DFT results

According to DFT (r2SCAN), hexagonal Y(ClO$_4$)$_3$ [P6$_3$/m, No. 176] has an isochoric specific heat capacity (298 K) of 0.654 kJ/(kg K).
At the DFT (r2SCAN) level, gamma-Li$_3$VO$_4$ shows an isochoric specific heat capacity (298 K) of 1.04 kJ/(kg K).
According to r²SCAN+rVV10, CdGa4Sb4Se [R3m] has an isochoric specific heat capacity (298 K) of 0.248 kJ/(kg K).
At the r²SCAN+rVV10 level, rhombohedral Sr$_6$P$_3$N [R$\bar{3}$, No. 148] shows an isochoric specific heat capacity (298 K) of 0.371 kJ/(kg K).
At the r²SCAN+rVV10 level, Ba12FeSi3S20 [Pm] shows an isochoric specific heat capacity (298 K) of 0.338 kJ/(kg K).
According to DFT (r2SCAN), half-Heusler YPtSb has an isochoric specific heat capacity (298 K) of 0.178 kJ/(kg K).
According to r²SCAN+U, FeGaF6 [R-3] has an isochoric specific heat capacity (298 K) of 0.681 kJ/(kg K).
According to r²SCAN+rVV10, rhombohedral Cd$_2$TeS [R3m, No. 160] has an isochoric specific heat capacity (298 K) of 0.248 kJ/(kg K).
According to DFT (r2SCAN), monoclinic Ge(TeO$_3$)$_2$ [P2$_1$/c, No. 14] has an isochoric specific heat capacity (298 K) of 0.389 kJ/(kg K).
According to DFT (r2SCAN), monoclinic La$_2$AlN$_3$ [C2/c, No. 15] has an isochoric specific heat capacity (298 K) of 0.341 kJ/(kg K).
According to r²SCAN+rVV10, monoclinic Rb$_3$BP$_2$ [C2/c, No. 15] has an isochoric specific heat capacity (298 K) of 0.405 kJ/(kg K).
According to DFT (r2SCAN), Zn3ScAlO6 [R3m] has an isochoric specific heat capacity (298 K) of 0.567 kJ/(kg K).